Computed values

Compound	Symmetry	Method	Remark	Average altermagnetic spin splitting (HSE06) [eV]
pyrochlore Lu2V2O7	Fd-3m, No. 227	a test of r2SCAN+U's magnetic order (no splitting calculated)	not an altermagnet	0.000
Eu2OsH6	Fm-3m, No. 225	a test of r2SCAN's magnetic order (no splitting calculated)	not an altermagnet	0.000
Cu2Mg(PO4)2	P1	a test of r2SCAN+U's magnetic order (no splitting calculated)	not an altermagnet	0.000
melilite-type Sr2CoGe2O7	-	HSE06	-	0.000
mitscherlichite (K2CuCl4·2H2O)	-	a test of r2SCAN+rVV10's magnetic order (no splitting calculated)	not an altermagnet	0.000
SnVO2	C2/m	a test of r2SCAN's magnetic order (no splitting calculated)	not an altermagnet	0.000
V3MoO6	Pna21, No. 33	a test of r2SCAN+U's magnetic order (no splitting calculated)	not an altermagnet	0.000
Sr2CeTaO6	C2/m, No. 12	a test of r2SCAN+U's magnetic order (no splitting calculated)	not an altermagnet	0.000
β-BiFeO3	Pnma	HSE06	-	0.038
Ba2CeMnO5	P21/c, No. 14	HSE06	-	0.004
Mo9O26	P2/c	a test of r2SCAN+U's magnetic order (no splitting calculated)	not an altermagnet	0.000
double perovskite NaLa2OsO6	-	HSE06	-	0.0141
V6O13	C2/m	a test of r2SCAN+U's magnetic order (no splitting calculated)	not an altermagnet	0.000
hexagonal GdInO3	-	a test of r2SCAN's magnetic order (no splitting calculated)	not an altermagnet	0.000
GeV4Te4S4	F-43m, No. 216	a test of r2SCAN's magnetic order (no splitting calculated)	not an altermagnet	0.000
Ho2V2O7 pyrochlore	-	a test of r2SCAN's magnetic order (no splitting calculated)	not an altermagnet	0.000